DFT results

Compound	System	Theory	Remark	E$_{B}$(O 1s) − ⟨E$_{B}$(O 1s, defect-free film)⟩ [eV]
amorphous InGaZnO4 (cooled at 270 K/ps)	O atom (neighbours Ga at 1.86 Å (which has 5 O), In at 2.16 Å (6 O), In at 2.22 Å (5 O); 2.62 Å from the defect) at interstitial H (charge -1; as H on metal; nearest metals Zn at 1.6 Å, In at 2.1 Å, Ga at 2.3 Å, Ga at 2.9 Å and Ga at 3.0 Å)	LAK ΔSCF on r²SCAN geometries	not checked against measurements; a learned potential made the glass; usually not the lowest form at this charge; without the cell's charged background, about 0.2 eV higher per unit of positive charge	-0.17